Calculated properties

| formula | symmetry | case | theory | remark | result |
|---|---|---|---|---|---|
| BaTm2CoO5 | Pnma | (100) surface, ending in 2 O over Tm, from the bulk band edges | HSE | 4f levels left out | VBM depth below vacuum 4.8 eV |
| wurtzite BeO | P63mc | vacancy of Be next to a vacancy of Be | HSE | v_Be–v_Be(+1) can rearrange into a lower defect; the host may rearrange around v_Be–v_Be(+1); v_Be–v_Be can rearrange into a lower defect; another spin is within 0.1 eV | net magnetic moment of the defect with charge +1 3 Bohr magnetons |